Simulation summary

| crystal | symmetry | theory | result |
|---|---|---|---|
| Mg2La2Ag3AuAl2 | C2 | TM | ΔEf -0.29 eV per atom |
| Y2Sc3In2N7 | R3m | DFT-r2SCAN | cell length a 3.313 Å; lattice constant c 55.89 Å; calculated density 6.005 g cm⁻³; mean nearest-neighbour distance 2.314 Å |
| AlSiCN | No. 156 | PET-OMAD-S (machine-learned potential) | bulk modulus K 199 GPa |
| MnScLiNaSe₄ | No. 10 | r²SCAN+rVV10 | total magnetic moment per atom 0.50 μB per atom |